Calculated properties

According to r2SCAN+rVV10, BaSr2Zn2Ge2 (No. 166) has an atomic volume of 30 Å³/atom.

According to r²SCAN, Ba2Ga5Ge3 (No. 115) has an atomic volume of 23 Å³/atom.